Simulation summary

crystal & symmetry & case & functional & result \\
\hline
MgLu2Zn & #123 & - & r²SCAN & (ρλ)_ab 14.59 10⁻¹⁶ Ω m²; ρλ product along [001] 12.34 10⁻¹⁶ Ω m² \\
ZnIn4N4S & R3m & +2% biaxial strain in the (0001) plane & WC & theoretical VBM–CBM gap 0.00 eV \\